Calculated properties

gallium(III) arsenide (GaAs), W_{i}, charge +1, spin 1/2, about C3v symmetry, nucleus: Ga with 4 As at 2.40 to 2.59 Å and 1 W at 2.58 Å, 2.58 Å from the atom with the most spin, mean of 3 alike
functional: HSE06
remark: the isotropic part lacks core polarization
isotropic hyperfine parameter a(⁶⁹Ga): -52.8 MHz
⁶⁹Ga anisotropic hyperfine parameter b (A∥ = a + 2b): -1.84 MHz

RuCp2 adsorbed on AlN(10-10), with one F on each top Al and one H on each top N, molecularly adsorbed at 1.08 per nm²
functional: ωB97M-V//r2SCAN+rVV10
remark: not checked against measurements
adsorption energy E_ads (negative = exothermic): -0.59 eV